First-principles data

compound	space group	theory	result
RuPdTi2Ge4	Pm	PBEsol	ρ 7.809 g cm⁻³; mean nearest-neighbour distance 2.541 angstrom; lattice parameter a 5.964 angstrom; cell length b 3.194 angstrom; c 6.630 angstrom; lattice parameter β (conventional cell) 91.02 °
NaCsClI	P4/mmm	PBEsol	ρ 3.096 g cm⁻³; mean nearest-neighbour distance 3.241 angstrom; lattice parameter a 5.131 angstrom; c 6.481 angstrom; mean bond length between the Cs site and its 6 nearest neighbours 3.499 angstrom
WPBr	P-6m2	rev-vdW-DF2	ρ 8.871 g cm⁻³; mean nearest-neighbour distance 2.559 angstrom; lattice parameter a 3.191 angstrom; c 12.52 angstrom; mean bond length between the P site and its 3 nearest neighbours 2.458 angstrom
Cu4Sc3GaO8	P-3m1	PBEsol	ρ 5.024 g cm⁻³; mean nearest-neighbour distance 1.884 angstrom; lattice parameter a 3.142 angstrom; c 22.68 angstrom; mean bond length between the Sc site and its 6 nearest neighbours 2.089 angstrom